Ta diffusion along the Σ7 (21-30)[0001] symmetric tilt grain boundary in hcp Ru | RPBE (remark: the same calculation in r2SCAN missed its lab check; may depend on the cell's width) | migration barrier of the pair of substitutional Ta and a vacancy on Ru sites (along [0001]) 2.18 eV | migration barrier of the Ta interstitial or interstitialcy (along [0001]) 2.16 eV | migration barrier of the Ta interstitial or interstitialcy (along [4-510]) 3.91 eV